According to r2SCAN+rVV10//rev-vdW-DF2, N(CH3)2 adlayer on the Si-terminated NiSi2 (111) facet (supercell area of 1.15 nm²) (remark: not checked against measurements) has an integral formation energy per adsorbate at 6.1 nm⁻² coverage, vs. CH4(g), NH3(g) and H2(g) of 1.83 eV.
According to optB88-vdW//rev-vdW-DF2, atomic fluorine adsorbed as a layer on Al-terminated Al3Ti(110) (supercell area of 1.4 nm²) (remark: not checked against measurements; the surface itself rearranges; may be far too high, as forms that rebuild the surface were set aside) has an adlayer formation energy per adsorbate at 15.0/nm², with gas-phase F2 as the reference state of -4.54 eV and an adlayer formation energy per adsorbate at 18.6/nm², with gas-phase F2 as the reference state of -4.50 eV.
According to r2SCAN+rVV10//rev-vdW-DF2, the CH-covered Si-terminated (10-11) surface of hexagonal MoSi2 (supercell area of 1.07 nm²) (remark: not checked against measurements; the surface itself rearranges) has a mean energy of formation per adsorbate from CH4(g) and H2(g) at 7.5 per nm² of 1.20 eV, a mean energy of formation per adsorbate from CH4(g) and H2(g) at 9.4 per nm² of 1.31 eV, a mean energy of formation per adsorbate from CH4(g) and H2(g) at 12.2 per nm² of 1.54 eV and a mean energy of formation per adsorbate from CH4(g) and H2(g) at 13.1 per nm² of 1.59 eV.
According to RPBE//rev-vdW-DF2, an adlayer of CoCp on Co/Si-terminated CoSi(100) (supercell area of 1.56 nm²) (remark: not checked against measurements; the program warned about an electronic state) has an E_f per adsorbate at 1.3 nm⁻² (average, referenced to Co(s), CH4(g) and H2(g)) of 5.77 eV and an E_f per adsorbate at 4.5 nm⁻² (average, referenced to Co(s), CH4(g) and H2(g)) of 7.12 eV.
According to RPBE//rev-vdW-DF2, atomic fluorine adsorbed as a layer on Si-terminated TaSi2(10-12) (supercell area of 1.53 nm²) (remark: not checked against measurements; the surface itself rearranges; at best metastable in rev-vdW-DF2; may be far too high, as forms that rebuild the surface were set aside) has an adlayer formation energy per adsorbate at 21.0/nm², with gas-phase F2 as the reference state of -3.36 eV.
At the r2SCAN+rVV10//rev-vdW-DF2 level, atomic C adlayer on Ir(111) (supercell area of 1.03 nm²) shows a mean energy of formation per adsorbate from CH4(g) and H2(g) at 1.0 per nm² of 1.40 eV, a mean energy of formation per adsorbate from CH4(g) and H2(g) at 3.9 per nm² of 1.58 eV, a mean energy of formation per adsorbate from CH4(g) and H2(g) at 5.8 per nm² of 1.82 eV, a mean energy of formation per adsorbate from CH4(g) and H2(g) at 6.8 per nm² of 1.94 eV, a mean energy of formation per adsorbate from CH4(g) and H2(g) at 7.8 per nm² of 2.09 eV and a mean energy of formation per adsorbate from CH4(g) and H2(g) at 9.7 per nm² of 2.37 eV.
According to RPBE//rev-vdW-DF2, an adlayer of atomic H on N/Ti-terminated TiN(100) (1.07 nm² cell) (remark: not checked against measurements; at best metastable in rev-vdW-DF2) has an adlayer formation energy per adsorbate at 13.0/nm², with gas-phase H2 as the reference state of 0.55 eV, an adlayer formation energy per adsorbate at 20.5/nm², with gas-phase H2 as the reference state of 0.64 eV and an adlayer formation energy per adsorbate at 22.4/nm², with gas-phase H2 as the reference state of 0.65 eV.
At the optB88-vdW//rev-vdW-DF2 level, an adlayer of atomic I on Si-terminated Mo3Si(110) (1.35 nm² cell) (remark: not checked against measurements; lies above a mixture of thinner and denser layers in rev-vdW-DF2) shows an adlayer formation energy per adsorbate at 2.2/nm², with gas-phase I2 as the reference state of -1.47 eV, an adlayer formation energy per adsorbate at 3.0/nm², with gas-phase I2 as the reference state of -1.47 eV and an adlayer formation energy per adsorbate at 3.7/nm², with gas-phase I2 as the reference state of -1.49 eV.
According to rev-vdW-DF2, atomic C adlayer on Ru(10-15) (supercell area of 1.35 nm²) (remark: the surface itself rearranges) has a mean energy of formation per adsorbate from CH4(g) and H2(g) at 8.9 per nm² of 1.32 eV, a mean energy of formation per adsorbate from CH4(g) and H2(g) at 12.6 per nm² of 1.49 eV and a mean energy of formation per adsorbate from CH4(g) and H2(g) at 13.3 per nm² of 1.59 eV.
At the r2SCAN+rVV10//rev-vdW-DF2 level, Cl/RhSi(011) with Si termination (MnP-type, b < a < c setting) (supercell area of 1.58 nm²) (remark: not checked against measurements) shows an adlayer formation energy per adsorbate at 0.6/nm², with gas-phase Cl2 as the reference state of -2.42 eV, an adlayer formation energy per adsorbate at 2.5/nm², with gas-phase Cl2 as the reference state of -2.40 eV, an adlayer formation energy per adsorbate at 3.8/nm², with gas-phase Cl2 as the reference state of -2.35 eV, an adlayer formation energy per adsorbate at 5.1/nm², with gas-phase Cl2 as the reference state of -2.32 eV, an adlayer formation energy per adsorbate at 6.3/nm², with gas-phase Cl2 as the reference state of -2.18 eV and an adlayer formation energy per adsorbate at 7.6/nm², with gas-phase Cl2 as the reference state of -2.10 eV.
At the rev-vdW-DF2 level, atomic O adlayer on Rh(111) (supercell area of 1.01 nm²) shows an adlayer formation energy per adsorbate at 13.9/nm², with gas-phase O2 as the reference state of -1.53 eV and an adlayer formation energy per adsorbate at 15.9/nm², with gas-phase O2 as the reference state of -1.40 eV.
According to rev-vdW-DF2, an adlayer of Me-amd on Si-terminated CoSi2(111) (1.49 nm² cell, Me-amd: N,N'-dimethylacetamidinate) (remark: not checked against measurements; at best metastable in rev-vdW-DF2; a forced packing, past saturation) has an integral formation energy per adsorbate at 4.7 nm⁻² coverage, vs. CH4(g), NH3(g) and H2(g) of 4.44 eV.
At the r2SCAN+rVV10//rev-vdW-DF2 level, an adlayer of atomic Si on Ru/Si-terminated CsCl-type RuSi(110) (supercell area of 0.97 nm²) (remark: not checked against measurements) shows a mean energy of formation per adsorbate from SiH4(g) and H2(g) at 1.0 per nm² of 0.08 eV, a mean energy of formation per adsorbate from SiH4(g) and H2(g) at 10.3 per nm² of -0.29 eV, a mean energy of formation per adsorbate from SiH4(g) and H2(g) at 12.3 per nm² of -0.30 eV and a mean energy of formation per adsorbate from SiH4(g) and H2(g) at 14.4 per nm² of -0.25 eV.
According to rev-vdW-DF2, an adlayer of Cp on Si-terminated IrSi(011) (axes b < a < c) (supercell area of 1.57 nm²) (remark: not checked against measurements) has a mean energy of formation per adsorbate from CH4(g) and H2(g) at 0.6 per nm² of 4.89 eV, a mean energy of formation per adsorbate from CH4(g) and H2(g) at 1.3 per nm² of 4.86 eV, a mean energy of formation per adsorbate from CH4(g) and H2(g) at 1.9 per nm² of 4.84 eV, a mean energy of formation per adsorbate from CH4(g) and H2(g) at 2.5 per nm² of 4.82 eV, a mean energy of formation per adsorbate from CH4(g) and H2(g) at 3.2 per nm² of 5.04 eV and a mean energy of formation per adsorbate from CH4(g) and H2(g) at 3.8 per nm² of 5.20 eV.
According to r2SCAN+rVV10//rev-vdW-DF2, an adlayer of NH2 on Si-terminated PtSi(011) (axes b < a < c) (1.58 nm² cell) (remark: not checked against measurements; the surface itself rearranges; lies above a mixture of thinner and denser layers in rev-vdW-DF2) has a mean energy of formation per adsorbate from NH3(g) and H2(g) at 7.0 per nm² of -0.96 eV and a mean energy of formation per adsorbate from NH3(g) and H2(g) at 7.6 per nm² of -0.92 eV.
According to optB88-vdW//rev-vdW-DF2, CH adsorbed on Cu(111) (supercell area of 0.9 nm²) (remark: the surface itself rearranges) has a mean energy of formation per adsorbate from CH4(g) and H2(g) at 6.7 per nm² of 2.44 eV and a mean energy of formation per adsorbate from CH4(g) and H2(g) at 10.0 per nm² of 2.60 eV.